Simulation summary

| formula | symmetry | system | method | remark | result |
|---|---|---|---|---|---|
| Cu₂Ti₂GeSi | P4/nmm | - | r2SCAN | −0.45 eV on another face | ΔE_H* (r2SCAN) -0.08 eV |
| Cu₂SiO₃ | Pnma | - | HSE06 | - | calculated energy band gap 2.9 eV |
| (331) Heusler SnMnCo₂ surface | - | - | r2SCAN | - | work function φ 4.3 eV |
| NiTiTe3 | P63mc | - | r2SCAN+rVV10 | - | bulk modulus B 42 GPa |
| Ta10As3Se2 | Cmme | - | r2SCAN+rVV10 | - | volumetric mass density 13.44 g/cm³; energy of cohesion 7.01 eV/atom; N(EF) 0.34 per eV per atom |
| rutile TiO2 | P42/mnm | (100) surface | the study of adsorption in HSE06+D4 (starting from r2SCAN's structures) | - | energy of adsorption of NH₃ from the D4-corrected HSE06 hybrid functional -1.28 eV |
| Al₄CdP₄Se | R3m | - | r2SCAN | - | V/N 22 A^3/atom |
| HfVTe | P4/nmm | - | r2SCAN+rVV10 | - | calculated energy band gap 0.0 eV |